C₁₄H₆N₂O₄ (#2) / r2SCAN+rVV10 / atomic volume: 9.6 Å^3/atom